Simulation summary

At the B2GP-PLYP-D3(BJ)//ωB97X-D3(BJ) level, the gas-phase dissociative ionization e⁻ + SiMe(NEt2) → SiMe + NEt2⁺ (rearranged) + 2 e⁻ (remark: not checked against measurements) shows an Eth (thermochemical, 0 K) of 9.05 eV.
At the HSE06 level, interstitial H near the interface of nitrided SiO2 on 4H-SiC(11-20) (6.8 Å into the 4H-SiC from interface 2, bonded to 1 C at charge +1, bonded to 4 Si at charge -1) (remark: one site in one model; this method missed its lab check) shows a thermodynamic transition level ε(+1/-1) relative to the 4H-SiC valence band maximum of 1.80 eV, an EC − ε(+1/-1) of 4H-SiC of 1.33 eV, an E(+1/-1) − EV, with EV of amorphous SiO₂ of 4.40 eV and a separation between the amorphous SiO₂ conduction-band edge and the +1/-1 trap level, EC − Et of 3.08 eV.
At the r2SCAN+rVV10 level, the reaction Ru(PhEt)(Et-chd·H)* + H2 → RuH(PhEt)(Et-chd·H)* + H* (with that H on an atom that held the fragment) on Cu2O(100) with 5.6 bridging OH per nm² (a model of copper's native oxide), carrying the product of O-H* + Ru(PhEt)(Et-chd) → O-Ru(PhEt)(Et-chd·H)* (1.43 nm² cell) (remark: not checked against measurements; a lower path may exist) shows an energy barrier with respect to the adsorbed state of 1.18 eV and an ETS − E(separated reactants) of 1.08 eV.
At the PBEsol on r2SCAN+rVV10 geometries level, a wurtzite Al₀.₆₇Sc₀.₃₃N(0001) capacitor with short-circuited Al(111) electrodes (8 cation planes thick, ordered alloy with zigzag chains of the rarer cation, fcc Al strained to fit the film, abrupt single-domain model, with 1/3 N removed and 1/3 O added for each outermost cation at its top interface, polarized toward the top interface) (remark: not checked against measurements; an electrode reconstructed; an electrode reconstructed in the reference capacitor; includes any change in the interface's reconstruction) shows an energy change from the stoichiometric interface (relative to N2 and O2 at 0 K, uncorrected) of -2.47 eV per N replaced.
According to r2SCAN+rVV10, HfCp2Cl2 adsorbed on Ru(0001), with a full layer of H in fcc hollows (coverage 0.99 per nm², intact) has a closest-contact distance between adsorbate Cl and surface Ru atoms not bonded to each other of 3.66 Å, a largest change in Hf-C bond length on adsorption of 0.024 Å, a largest change in Hf-Cl bond length on adsorption of 0.021 Å and a largest change in d(C–C) from the free to the adsorbed molecule of 0.013 Å.
At the ωB97M-V/C-PCM//B3LYP-D4 level, the Si–N bond-breaking step in wet etching of silicon nitride by aqueous F⁻ (Si(NH₂)-NH at one corner of a Si₄(NH)₆ cage cluster, H at the others) (3 further explicit waters, etchant at 1 mol/L, associative path) (remark: this method missed its lab check) shows a ΔG(separated reactants → reactant complex) at 25 °C of 37.1 kJ mol⁻¹, an activation free energy from the separated reactants to the first transition state (Si–F bond formation) at 25 °C of 58.6 kJ mol⁻¹, a Gibbs energy change from the separated reactants to the first intermediate (adduct) at 25 °C of 38.4 kJ mol⁻¹, a G_rel of the 2nd TS (H transfer, 25 °C, reference: reactants at infinite separation) of 59.3 kJ mol⁻¹, a Gibbs energy ΔG of the 2nd intermediate (addition complex) relative to the infinitely separated reactants at 25 °C of 44.4 kJ mol⁻¹ and a Gibbs free energy of the third intermediate (adduct) relative to the separated reactants at 25 °C of 45.8 kJ mol⁻¹.
According to rev-vdW-DF2, adsorbed CH₂CHCH₂ on Cu(111) (remark: this method missed its lab check) has a formation energy with CH₄(g) and H₂(g) as reference states of 2.94 eV.
At the r2SCAN on HSE06 geometries level, a Ge vacancy in zinc blende SiGe in No. 216 (an ordered alloy, charge -1, spin 1/2, about Cs symmetry, nucleus: Ge with 4 Si at 2.40 to 2.46 Å, 2.46 Å from the atom with the most spin) (remark: a lower, rearranged state exists; the state is in doubt; the ground state is unsure) shows an integrated spin magnetization in the atom's Voronoi volume of 0.051 electrons.
According to CCSD(T)//ωB97X-D3(BJ), gaseous SH (name: sulfanyl radical) (remark: not checked against measurements) has a first vertical ionization energy of 10.36 eV, an AIE of 10.34 eV, a vertical first electron affinity of 2.25 eV and a vertical detachment energy of the anion of 2.25 eV.
At the RPBE//r2SCAN+rVV10 level, the reaction HfCp(NMe2)3 → Hf(C5H5)(NMe2)2* + NMe2* (HfCp(NMe2)3 = (cyclopentadienyl)tris(dimethylamido)hafnium) on pristine Mo(110) (1.12 nm² cell) (remark: not checked against measurements) shows an adsorbed-product state energy with respect to the isolated reactants (with annealing of the surface) of 0.11 eV.
At the r2SCAN on HSE06 geometries level, a complex of a N interstitial defect and Si incorporated on the Hf sublattice in baddeleyite-type HfO₂ (charge 0, spin 1/2, about C1 symmetry, nucleus: O with 1 Si at 1.85 Å and 3 Hf at 2.21 to 2.49 Å, 2.68 Å from the atom with the most spin) (remark: this charge is never the stable one; in a test radical the isotropic part was over 25% off the all-electron value) shows an a_iso(¹⁷O) of -5.41 MHz and an anisotropic ¹⁷O hyperfine coupling constant b (A∥ = a + 2b) of -2.61 MHz.
According to ωB97M-V without VV10//ωB97X-D3(BJ), gaseous IrI4 (name: iridium tetraiodide) has a dipole moment of 0.31 D.